A (10-10)-oriented surface of trigonal Hf<sub>2</sub>ZrC<sub>3</sub> [No. 164] (11.3 Å thick) was studied in r2SCAN+SOC (remark: doubtful: it includes the strain energy of another functional's geometry), where its surface energy per unit area equals 4.22 J/m2.
A (110)-oriented surface of orthorhombic SnSeS [No. 74] (8.1 Å thick) was studied in GGA-PBE, where its surface energy per unit area equals 0.24 J/m2.
A (11-20)-oriented surface of rhombohedral TlSbTe<sub>2</sub> [No. 166] (4.5 Å thick) was studied in GGA-PBE, where its surface energy per unit area equals 0.14 J/m2.
The (110) surface of IrCoAl2 [P4/mmm] (8.3 Å film) was studied in GGA-PBEsol, where its surface energy per unit area equals 2.33 J/m2.
A (100)-oriented surface of monoclinic ordered Hf<sub>0.8</sub>Ti<sub>0.2</sub>C [No. 12] (13.9 Å thick) was studied in GGA-PBE (remark: doubtful: it includes the strain energy of another functional's geometry), where its surface energy per unit area equals 4.11 J/m2.
Within r2SCAN+rVV10, a (10-10)-oriented surface of trigonal TiNi<sub>2</sub>Al<sub>3</sub> [No. 164] (7.2 Å thick) (remark: doubtful: it includes the strain energy of another functional's geometry) is found to have a surface energy per unit area of 1.62 J/m2.
A (001)-oriented surface of cubic PdSi [No. 198] (4.9 Å thick) was studied in WC (remark: doubtful: it includes the strain energy of another functional's geometry), where its surface energy per unit area equals 0.95 J/m2.
Within RPBE, the (100) surface of Ir2NiSi6 [Immm] (7.8 Å film) (remark: doubtful: it includes the strain energy of another functional's geometry) is found to have a surface energy per unit area of 1.28 J/m2.
A (010)-oriented surface of orthorhombic Cd<sub>2</sub>HgSTe<sub>2</sub> [No. 44] (6.7 Å thick) was studied in WC (remark: doubtful: it includes the strain energy of another functional's geometry), where its surface energy per unit area equals 0.25 J/m2.
Within LDA, a (100)-oriented surface of tetragonal In<sub>3</sub>P<sub>2</sub>Sb [No. 119] (6.5 Å thick) (remark: doubtful: it includes the strain energy of another functional's geometry) is found to have a surface energy per unit area of 0.69 J/m2.
A (100)-oriented surface of tetragonal WMoN [No. 119] (6.3 Å thick) was studied in MACE-MPA-0 (machine-learned potential), where its surface energy per unit area equals 2.00 J/m2.
A (11-20)-oriented surface of trigonal Zn<sub>3</sub>SSe<sub>2</sub> [No. 156] (8.0 Å thick) was studied in PBE+D4 (remark: doubtful: it includes the strain energy of another functional's geometry), where its surface energy per unit area equals 0.53 J/m2.
A (001)-oriented surface of orthorhombic NbPS [No. 71] (11.9 Å thick) was studied in LDA (remark: doubtful: it includes the strain energy of another functional's geometry), where its surface energy per unit area equals 1.51 J/m2.
A (110)-oriented surface of tetragonal TaP [No. 109] (8.2 Å thick) was studied in PET-MAD-S 1.6+D3(BJ) (machine-learned potential), where its surface energy per unit area equals 2.75 J/m2.
The (100) surface of BeAgGaS3 [P-1] (14.6 Å film) was studied in LDA, where its surface energy per unit area equals 1.01 J/m2.
The (11-20) surface of rhombohedral Al4C3 [R-3m] (8.3 Å film) was studied in PBE+D3(BJ) (remark: doubtful: it includes the strain energy of another functional's geometry), where its surface energy per unit area equals 2.23 J/m2.
Within GGA-PBEsol, the (001) surface of bcc Fe [Im-3m] (8.5 Å film) (remark: doubtful: it includes the strain energy of another functional's geometry) is found to have a surface energy per unit area of 3.08 J/m2. Experimentally, Fe (Im-3m) has a mean surface energy of 1.95 J/m².
Within PET-OMAD-S (machine-learned potential), the (110) surface of TiSnS4 [Imma] (12.5 Å film) is found to have a surface energy per unit area of 0.37 J/m2.
Within GGA-PBEsol, a (001)-oriented surface of wulfenite (PbMoO<sub>4</sub>) (12.0 Å thick) is found to have a surface energy per unit area of 0.27 J/m2.
Within GGA-PBEsol, a (11-20)-oriented surface of rhombohedral ordered CdS<sub>0.8</sub>Te<sub>0.2</sub> [No. 160] (4.2 Å thick) is found to have a surface energy per unit area of 0.29 J/m2.
Within GGA-PBE, the (010) surface of Nb2AsP [Imm2] (6.8 Å film) (remark: doubtful: it includes the strain energy of another functional's geometry) is found to have a surface energy per unit area of 2.38 J/m2.
A (001)-oriented surface of scheelite-type NaO<sub>4</sub>I (8.8 Å thick) was studied in PET-MAD-S 1.6 (machine-learned potential), where its surface energy per unit area equals 0.26 J/m2.
A (100)-oriented surface of orthorhombic Bi<sub>2</sub>Se<sub>3</sub> [No. 62] (17.5 Å thick) was studied in GGA-PBE (remark: doubtful: it includes the strain energy of another functional's geometry), where its surface energy per unit area equals 0.03 J/m2.
Within LDA, a (001)-oriented surface of orthorhombic CoWP [No. 62] (6.7 Å thick) (remark: doubtful: it includes the strain energy of another functional's geometry) is found to have a surface energy per unit area of 3.00 J/m2.